Calculated properties

Formula & Symmetry & System & Theory & Remark & Result \\
\hline
La$_{4}$AlGa$_{3}$ & Cm, no. 8 & (001) in-plane biaxial strain of -1% & DFT (PBEsol) & without LO-TO splitting & ω$_{max}$(Γ) 295 cm-1 \\
HfPdAgAl & F$\bar{4}$3m, no. 216 & - & GAM & without LO-TO splitting & ω$_{max}$(Γ) 244 cm-1 \\
Nb$_{3}$Ru & Pm$\bar{3}$n, no. 223 & - & hybrid DFT (HSE06) & doubtful: it includes the strain energy of another functional's geometry & formation energy per atom -0.3 eV per atom \\
Cs$_{2}$H$_{2}$SSe & Pm, no. 6 & - & optB88-vdW & doubtful: it relaxed to a cell whose proportions differ from the given one's by over 8% & harmonic mean of the directional hole effective masses 0.894 m0 \\
Ba2Ca2Ag3AuBi4 & Cm & - & hybrid DFT (HSE06) & doubtful: it includes the strain energy of another functional's geometry & mixing energy relative to BaCaAu$_{2}$Bi$_{2}$ and BaCaAg$_{2}$Bi$_{2}$ in the P$\bar{3}$m1 structure -1.158 meV atom⁻¹ \\
In$_{4}$GeO$_{8}$ & C2/m, no. 12 & - & MACE-MPA-0 (machine-learned potential) & - & Hill-averaged shear modulus G$_{H}$ 40.76 GPa; Hill-averaged Young's modulus 103.8 GPa; Poisson's ratio (Voigt–Reuss–Hill average) 0.274; longitudinal wave velocity of the polycrystalline aggregate 4.686 km/s; transverse sound velocity v$_{t}$ of the polycrystalline aggregate 2.615 km/s; elastic Debye temperature θ$_{D}$ 358.4 K \\
Ba$_{2}$AgAs & R$\bar{3}$m, no. 166 & - & PBEsol+D3(BJ) & - & calculated band gap 0.7 eV \\
CaC$_{2}$ & P4$_{2}$/mnm, no. 136 & - & r2SCAN+rVV10 & - & lowest zone-centre optic mode frequency (negative when imaginary) -85.69 cm-1 \\
AgCu$_{7}$ & Fm$\bar{3}$m, no. 225 & - & PBEsol+SOC & - & calculated band gap 0.0 eV \\
MgZrRuRh & F$\bar{4}$3m, no. 216 & - & HSEsol & - & mean atomic volume 16 Å³ per atom \\
Ti$_{2}$O & Pnnm, no. 58 & - & optB86b-vdW & - & calculated band gap 0.0 eV \\
SnSiGe$_{2}$ & P$\bar{4}$m2, no. 115 & - & PET-OMAD-S (machine-learned potential) & - & elastic stiffness c44 35.87 GPa; Poisson's ratio (Voigt–Reuss–Hill average) 0.295; empirical-model Hv 4.287 GPa; longitudinal wave velocity of the polycrystalline aggregate 4.454 km/s; transverse sound velocity v$_{t}$ of the polycrystalline aggregate 2.402 km/s; elastic Debye temperature θ$_{D}$ 274.3 K \\